## CaAlRhO4 (calcium aluminum rhodium oxide) in Pnma, #62
r2SCAN results
B_0: 201 GPa

## Na3PtO4 (sodium platinum oxide) in P2/c, #13
r2SCAN results
B_0: 82 GPa